DFT results

[r2SCAN+rVV10] P63/mmc Zr (0001)/P-3m1 La2O3 (0001): shortest distance across = 2.15 Å, interface dipole = 2.24 eV
[r2SCAN+rVV10 with HSE06 band edges] Ir (110) contact to monolayer WSSe (Se side down) (remark: this method failed a lab check: a barrier's change between two contacts, against spectra): electron barrier = 1.04 eV, hole barrier = 0.893 eV
[r²SCAN] NASICON-type AgHf2O12P3: magnetic moment = 0.00 μB/atom
[r2SCAN+rVV10 with HSE06 band edges] F-43m ZnS (110)/Pnnm RuAs2 (001) heterostructure, coincidence cell 2: valence offset (film less substrate) = -1.15 eV, conduction offset (film less substrate) = 1.26 eV